formula; space group; system; method; result
Na5LiB6O12; C2; element: Li; a learned potential, harmonic, on a structure that the potential relaxed and DFT didn't; "lowest optical phonon at Γ (negative if imaginary) by a learned potential 63 cm⁻¹; highest phonon at Γ without the LO shift by a learned potential 1606 cm⁻¹; lowest phonon among the waves that double the cell (negative if imaginary) by a learned potential 41 cm⁻¹; most imaginary phonon (negative, or 0 if there is none) by a learned potential 0 cm⁻¹; top of the phonon spectrum by a learned potential 1612 cm⁻¹; mean phonon frequency by a learned potential 539 cm⁻¹"
BaCd₂Pb₂; I4/mmm, no. 139; element: Ba; a learned potential, harmonic, on a structure that the potential relaxed and DFT didn't; "lowest optical phonon at Γ (negative if imaginary) by a learned potential 35 cm⁻¹; highest phonon at Γ without the LO shift by a learned potential 164 cm⁻¹; lowest phonon among the waves that double the cell (negative if imaginary) by a learned potential 28 cm⁻¹; most imaginary phonon (negative, or 0 if there is none) by a learned potential 0 cm⁻¹; top of the phonon spectrum by a learned potential 168 cm⁻¹; mean phonon frequency by a learned potential 75 cm⁻¹"
BiGaSe₃; Cm, no. 8; -; a learned potential, harmonic, on a structure that the potential relaxed and DFT didn't; "lowest optical phonon at Γ (negative if imaginary) by a learned potential 14 cm⁻¹; highest phonon at Γ without the LO shift by a learned potential 279 cm⁻¹; lowest phonon among the waves that double the cell (negative if imaginary) by a learned potential -10 cm⁻¹; most imaginary phonon (negative, or 0 if there is none) by a learned potential -10 cm⁻¹; top of the phonon spectrum by a learned potential 293 cm⁻¹"
Na₂PdTe; Cmcm, no. 63; element: Na; PET-OMAD, harmonic (on a structure that the potential relaxed and DFT didn't); "lowest optical phonon at Γ (negative if imaginary) by a learned potential 55 cm⁻¹; highest phonon at Γ without the LO shift by a learned potential 228 cm⁻¹; lowest phonon among the waves that double the cell (negative if imaginary) by a learned potential 30 cm⁻¹; most imaginary phonon (negative, or 0 if there is none) by a learned potential 0 cm⁻¹; top of the phonon spectrum by a learned potential 230 cm⁻¹; mean phonon frequency by a learned potential 117 cm⁻¹"
KNaAl₂Se₄; I422, no. 97; element: Na; a learned potential, harmonic, on a structure that the potential relaxed and DFT didn't; "lowest optical phonon at Γ (negative if imaginary) by a learned potential 41 cm⁻¹; highest phonon at Γ without the LO shift by a learned potential 418 cm⁻¹; lowest phonon among the waves that double the cell (negative if imaginary) by a learned potential 35 cm⁻¹; most imaginary phonon (negative, or 0 if there is none) by a learned potential 0 cm⁻¹; top of the phonon spectrum by a learned potential 443 cm⁻¹; mean phonon frequency by a learned potential 175 cm⁻¹"
LaI₃; P6₃/m, no. 176; -; a learned potential, harmonic, on a structure that the potential relaxed and DFT didn't; "lowest optical phonon at Γ (negative if imaginary) by a learned potential 57 cm⁻¹; highest phonon at Γ without the LO shift by a learned potential 128 cm⁻¹; lowest phonon among the waves that double the cell (negative if imaginary) by a learned potential 22 cm⁻¹; most imaginary phonon (negative, or 0 if there is none) by a learned potential 0 cm⁻¹; top of the phonon spectrum by a learned potential 158 cm⁻¹; mean phonon frequency by a learned potential 89 cm⁻¹"
MgNbGe; Pnma, no. 62; element: Ge; a learned potential, harmonic, on a structure that the potential relaxed and DFT didn't; "lowest optical phonon at Γ (negative if imaginary) by a learned potential 99 cm⁻¹; highest phonon at Γ without the LO shift by a learned potential 362 cm⁻¹; lowest phonon among the waves that double the cell (negative if imaginary) by a learned potential 56 cm⁻¹; most imaginary phonon (negative, or 0 if there is none) by a learned potential 0 cm⁻¹; top of the phonon spectrum by a learned potential 362 cm⁻¹; mean phonon frequency by a learned potential 207 cm⁻¹"
Y₂Zr₃O₉; P-1, no. 2; -; a learned potential, harmonic, on a structure that the potential relaxed and DFT didn't; "lowest optical phonon at Γ (negative if imaginary) by a learned potential -33 cm⁻¹; highest phonon at Γ without the LO shift by a learned potential 760 cm⁻¹; lowest phonon among the waves that double the cell (negative if imaginary) by a learned potential -50 cm⁻¹; most imaginary phonon (negative, or 0 if there is none) by a learned potential -50 cm⁻¹; top of the phonon spectrum by a learned potential 765 cm⁻¹"
CaMg₄Sn₂Ge; P4/mmm, no. 123; element: Ca; a learned potential, harmonic, on a structure that the potential relaxed and DFT didn't; "lowest optical phonon at Γ (negative if imaginary) by a learned potential 28 cm⁻¹; highest phonon at Γ without the LO shift by a learned potential 280 cm⁻¹; lowest phonon among the waves that double the cell (negative if imaginary) by a learned potential -10 cm⁻¹; most imaginary phonon (negative, or 0 if there is none) by a learned potential -10 cm⁻¹; top of the phonon spectrum by a learned potential 291 cm⁻¹"
PbGe₂S₄; Ama2, no. 40; -; a learned potential, harmonic, on a structure that the potential relaxed and DFT didn't; "lowest optical phonon at Γ (negative if imaginary) by a learned potential 16 cm⁻¹; highest phonon at Γ without the LO shift by a learned potential 410 cm⁻¹; lowest phonon among the waves that double the cell (negative if imaginary) by a learned potential -12 cm⁻¹; top of the phonon spectrum by a learned potential 429 cm⁻¹"
In₅Sb; C2/m, no. 12; -; a learned potential, harmonic, on a structure that the potential relaxed and DFT didn't; "lowest optical phonon at Γ (negative if imaginary) by a learned potential 16 cm⁻¹; highest phonon at Γ without the LO shift by a learned potential 137 cm⁻¹; lowest phonon among the waves that double the cell (negative if imaginary) by a learned potential 16 cm⁻¹; most imaginary phonon (negative, or 0 if there is none) by a learned potential 0 cm⁻¹; top of the phonon spectrum by a learned potential 144 cm⁻¹; mean phonon frequency by a learned potential 74 cm⁻¹"
NaCu3In5; P6/mmm; element: Na; a learned potential, harmonic, on a structure that the potential relaxed and DFT didn't; "lowest optical phonon at Γ (negative if imaginary) by a learned potential 41 cm⁻¹; highest phonon at Γ without the LO shift by a learned potential 218 cm⁻¹; lowest phonon among the waves that double the cell (negative if imaginary) by a learned potential 20 cm⁻¹; most imaginary phonon (negative, or 0 if there is none) by a learned potential 0 cm⁻¹; top of the phonon spectrum by a learned potential 218 cm⁻¹; mean phonon frequency by a learned potential 112 cm⁻¹"
KBe₂Sb₂; I4/mmm, no. 139; -; PET-MAD, harmonic, on a structure that the potential relaxed and DFT didn't; "lowest optical phonon at Γ (negative if imaginary) by a learned potential 76 cm⁻¹; highest phonon at Γ without the LO shift by a learned potential 365 cm⁻¹; lowest phonon among the waves that double the cell (negative if imaginary) by a learned potential 33 cm⁻¹; most imaginary phonon (negative, or 0 if there is none) by a learned potential 0 cm⁻¹; top of the phonon spectrum by a learned potential 421 cm⁻¹; mean phonon frequency by a learned potential 197 cm⁻¹"
Li2TiWO6; R3; -; a learned potential, harmonic, on a structure that the potential relaxed and DFT didn't; "lowest optical phonon at Γ (negative if imaginary) by a learned potential 153 cm⁻¹; highest phonon at Γ without the LO shift by a learned potential 933 cm⁻¹; lowest phonon among the waves that double the cell (negative if imaginary) by a learned potential 98 cm⁻¹; most imaginary phonon (negative, or 0 if there is none) by a learned potential 0 cm⁻¹; top of the phonon spectrum by a learned potential 956 cm⁻¹; mean phonon frequency by a learned potential 397 cm⁻¹"
LiCa₃SbO₆; R-3c, no. 167; element: Sb; a learned potential, harmonic, on a structure that the potential relaxed and DFT didn't; "lowest optical phonon at Γ (negative if imaginary) by a learned potential 122 cm⁻¹; highest phonon at Γ without the LO shift by a learned potential 733 cm⁻¹; lowest phonon among the waves that double the cell (negative if imaginary) by a learned potential 43 cm⁻¹; most imaginary phonon (negative, or 0 if there is none) by a learned potential 0 cm⁻¹; top of the phonon spectrum by a learned potential 761 cm⁻¹; mean phonon frequency by a learned potential 335 cm⁻¹"
BaVO₃F; Pnma, no. 62; -; a learned potential, harmonic, on a structure that the potential relaxed and DFT didn't; "lowest optical phonon at Γ (negative if imaginary) by a learned potential 43 cm⁻¹; highest phonon at Γ without the LO shift by a learned potential 943 cm⁻¹; lowest phonon among the waves that double the cell (negative if imaginary) by a learned potential 23 cm⁻¹; most imaginary phonon (negative, or 0 if there is none) by a learned potential 0 cm⁻¹; top of the phonon spectrum by a learned potential 1010 cm⁻¹; mean phonon frequency by a learned potential 339 cm⁻¹"
GdReH₄; Cmcm, no. 63; element: H; a learned potential, harmonic, on a structure that the potential relaxed and DFT didn't; "lowest optical phonon at Γ (negative if imaginary) by a learned potential 89 cm⁻¹; highest phonon at Γ without the LO shift by a learned potential 1859 cm⁻¹; lowest phonon among the waves that double the cell (negative if imaginary) by a learned potential -27 cm⁻¹; most imaginary phonon (negative, or 0 if there is none) by a learned potential -28 cm⁻¹; top of the phonon spectrum by a learned potential 1860 cm⁻¹"
Na₂NiCl₆; P2₁/c, no. 14; element: Na; a learned potential, harmonic, on a structure that the potential relaxed and DFT didn't; "lowest optical phonon at Γ (negative if imaginary) by a learned potential 48 cm⁻¹; highest phonon at Γ without the LO shift by a learned potential 386 cm⁻¹; lowest phonon among the waves that double the cell (negative if imaginary) by a learned potential 34 cm⁻¹; most imaginary phonon (negative, or 0 if there is none) by a learned potential 0 cm⁻¹; top of the phonon spectrum by a learned potential 392 cm⁻¹; mean phonon frequency by a learned potential 180 cm⁻¹"
BaCdTl₃; I4mm, no. 107; element: Ba; a learned potential, harmonic, on a structure that the potential relaxed and DFT didn't; "lowest optical phonon at Γ (negative if imaginary) by a learned potential 23 cm⁻¹; highest phonon at Γ without the LO shift by a learned potential 141 cm⁻¹; lowest phonon among the waves that double the cell (negative if imaginary) by a learned potential 20 cm⁻¹; most imaginary phonon (negative, or 0 if there is none) by a learned potential 0 cm⁻¹; top of the phonon spectrum by a learned potential 149 cm⁻¹; mean phonon frequency by a learned potential 70 cm⁻¹"
YNi₅H; P3m1, no. 156; element: H; a learned potential, harmonic, on a structure that the potential relaxed and DFT didn't; "lowest optical phonon at Γ (negative if imaginary) by a learned potential 88 cm⁻¹; highest phonon at Γ without the LO shift by a learned potential 1482 cm⁻¹; lowest phonon among the waves that double the cell (negative if imaginary) by a learned potential 50 cm⁻¹; most imaginary phonon (negative, or 0 if there is none) by a learned potential 0 cm⁻¹; top of the phonon spectrum by a learned potential 1482 cm⁻¹; mean phonon frequency by a learned potential 350 cm⁻¹"
Mg₂InSbN₄; Pmn2₁, no. 31; -; a learned potential, harmonic, on a structure that the potential relaxed and DFT didn't; "lowest optical phonon at Γ (negative if imaginary) by a learned potential 91 cm⁻¹; highest phonon at Γ without the LO shift by a learned potential 725 cm⁻¹; lowest phonon among the waves that double the cell (negative if imaginary) by a learned potential 74 cm⁻¹; most imaginary phonon (negative, or 0 if there is none) by a learned potential 0 cm⁻¹; top of the phonon spectrum by a learned potential 780 cm⁻¹; mean phonon frequency by a learned potential 399 cm⁻¹"
KNaAl₂Si₂O₈; P-4, no. 81; -; a learned potential, harmonic, on a structure that the potential relaxed and DFT didn't; "lowest optical phonon at Γ (negative if imaginary) by a learned potential 19 cm⁻¹; highest phonon at Γ without the LO shift by a learned potential 1096 cm⁻¹; lowest phonon among the waves that double the cell (negative if imaginary) by a learned potential -49 cm⁻¹; most imaginary phonon (negative, or 0 if there is none) by a learned potential -49 cm⁻¹; top of the phonon spectrum by a learned potential 1125 cm⁻¹"
Ag₂TaVO₆; P2₁, no. 4; -; a learned potential, harmonic, on a structure that the potential relaxed and DFT didn't; "lowest optical phonon at Γ (negative if imaginary) by a learned potential 38 cm⁻¹; highest phonon at Γ without the LO shift by a learned potential 908 cm⁻¹; lowest phonon among the waves that double the cell (negative if imaginary) by a learned potential 48 cm⁻¹; most imaginary phonon (negative, or 0 if there is none) by a learned potential 0 cm⁻¹; top of the phonon spectrum by a learned potential 908 cm⁻¹; mean phonon frequency by a learned potential 323 cm⁻¹"
Y2ZrO5; C2/c; -; a learned potential, harmonic, on a structure that the potential relaxed and DFT didn't; "lowest optical phonon at Γ (negative if imaginary) by a learned potential 84 cm⁻¹; highest phonon at Γ without the LO shift by a learned potential 751 cm⁻¹; lowest phonon among the waves that double the cell (negative if imaginary) by a learned potential -70 cm⁻¹; most imaginary phonon (negative, or 0 if there is none) by a learned potential -70 cm⁻¹; top of the phonon spectrum by a learned potential 761 cm⁻¹"